First-principles data

- YRuIn5 in P4/mmm: r2SCAN absorption of a small sphere in water (400 to 700 nm) 12 μm²/μm³, absorption of a small sphere in water (700 to 1350 nm) 6.0 μm²/μm³
- Cd₂ZnTeO₆ in R3: r2SCAN distance to the next valence band 0.00 eV
- C₁₂H₈Ca₂O₆ in P2₁/c: r2SCAN+rVV10 nearest neighbours (H–O) 0.96 Å, nearest neighbours (H–C) 1.08 Å, nearest neighbours (C–O) 1.26 Å, nearest neighbours (C–C) 1.37 Å, nearest neighbours (Ca–O) 2.32 Å
- ZnSb₂O₆ (zinc antimonate) in P3̄1m: r2SCAN nearest neighbours (Sb–O) 1.99 Å, nearest neighbours (Zn–O) 2.17 Å
- YPd2Sn2 in I4/mmm: r2SCAN reflectance (450 nm) 37 %, reflectance (550 nm) 41 %, reflectance (633 nm) 50 %, reflectance (650 nm) 53 %
- Ti₈InSb₂ in C2/m: r2SCAN plasma frequency 1.25 eV, rms Fermi velocity 1.45 ×10⁵ m/s, resistivity times mean free path 49.8 ×10⁻¹⁶ Ω m², lowest plasma frequency 1.05 eV, highest plasma frequency 1.46 eV, resistivity times mean free path along best axis 38.8 ×10⁻¹⁶ Ω m²
- NaGdTe₂ in R3̄m, 155Gd Mössbauer spectrum: r2SCAN+rVV10 isomer shift against a source in SmPd3 (Gd) 0.54 mm/s, quadrupole coupling (Gd) 0.03 mm/s, field gradient Vzz (Gd) 0.071 ×10²¹ V/m², field gradient's asymmetry (Gd) 0.73
- Ca2NiPtSn4 in Amm2: r2SCAN states at the Fermi level per eV per atom of its element (Ca 3d) 0.23, states at the Fermi level per eV per atom of its element (Ni 3d) 0.39, states at the Fermi level per eV per atom of its element (Pt 5d) 0.17, states at the Fermi level per eV per atom of its element (Sn 5s) 0.070, states at the Fermi level per eV per atom of its element (Sn 5p) 0.27
- AgSn₂TeS₃ in R3̄m: HSE06 calculated least direct gap 1.05 eV, calculated band gap with spin-orbit coupling 0.49 eV, calculated least direct gap with spin-orbit coupling 1.03 eV
- Mg2Ga6Sn in Imm2: r2SCAN shear modulus 22.0 GPa, Young's modulus 58.3 GPa, Poisson ratio 0.33, density 5.41 g/cm³, hydrostatic bulk modulus 55.3 GPa, universal anisotropy index 0.65
- Ni(SeO₃)₂ in P2₁/c: r2SCAN+U bulk over shear modulus 1.46, longitudinal sound speed 4.65 km/s, transverse sound speed 2.79 km/s, mean sound speed 3.08 km/s, Debye temperature 390 K, minimum lattice thermal conductivity 1.0 W/(m K)
- Fe₂IrPt₂ in Immm: r2SCAN plasma frequency 4.44 eV, rms Fermi velocity 4.19 ×10⁵ m/s, resistivity times mean free path 11.4 ×10⁻¹⁶ Ω m², lowest plasma frequency 1.78 eV, highest plasma frequency 6.32 eV, resistivity times mean free path along best axis 5.87 ×10⁻¹⁶ Ω m²
- chalcopyrite zinc silicon diphosphide in I4̄2d: r2SCAN mean electron effective mass 0.36 electron masses [experiment: electron mass 0.4 m_e (single crystal)]
- Ti₆Al₇ in R3̄m: r2SCAN net magnetic moment 0.00 μB per atom
- Ba₂CeMoO₆ in I4/m: r2SCAN+U field gradient Vzz (Ba) -2.96 ×10²¹ V/m², field gradient's asymmetry (Ba) 0.00, quadrupole coupling size (Ba) 16.9 MHz, highest NQR line (Ba) 8.46 MHz, field gradient Vzz (Mo) -9.48 ×10²¹ V/m², field gradient's asymmetry (Mo) 0.00
- K₂HgGeBr₆ in R3: r2SCAN+rVV10 electrons per atom (filled shells, K 3p) 6.0, band centre from the valence band top (filled shells, K 3p) -13.16 eV, electrons per atom (filled shells, Hg 5d) 10, band centre from the valence band top (filled shells, Hg 5d) -6.51 eV, electrons per atom (filled shells, Ge 4s) 1.9, band centre from the valence band top (filled shells, Ge 4s) -6.51 eV
- Y4MgPd5 in P4/mmm: r2SCAN unscreened plasma energy of free electrons 5.32 eV, least unscreened plasma energy over polarisations 4.59 eV, lowest plasmon 10.42 eV, plasmonic quality −ε1/ε2 at 633 nm 0.71, sunlight absorbed by an opaque piece 37 %, daylight through a 10 nm film 45 %
- RbRu(SO4)2 in C2/m: r2SCAN mean Bader charge (Rb) 0.92 e, mean Bader charge (Ru) 1.73 e, mean Bader charge (S) 4.06 e, mean Bader charge (O) -1.35 e
- Sr₄Ir in Fdd2: r2SCAN volume 44.6 Å³ per atom
- C₄H₁₆N₂O₈S₂Zn in C2/m: r2SCAN+rVV10 shifted to the HSE06 gap onset of direct absorption at 1 per μm 7.28 eV, calculated onset above band gap 0.45 eV, onset of direct absorption at 10 per μm 8.56 eV, direct absorption at 589 nm 0.00 per μm, efficiency of an ideal solar cell 0.5 μm thick by direct absorption 0.0 %
- Tl2In2SnCl6 in C2/m: r2SCAN+rVV10 volume 32.6 Å³ per atom
- YScMg₂ in Fm3̄m: r2SCAN permittivity at 633 nm (ε1) -4.0, permittivity at 633 nm (ε2) 15
- Rb2NaHgCl5 in Cmc21: r2SCAN+rVV10 mean Bader charge (Rb) 0.86 e, mean Bader charge (Na) 0.87 e, mean Bader charge (Hg) 0.94 e, mean Bader charge (Cl) -0.71 e
- CoRh2Al8 in Immm: r2SCAN mean Bader charge (Co) -2.12 e, mean Bader charge (Rh) -4.35 e, mean Bader charge (Al) 1.35 e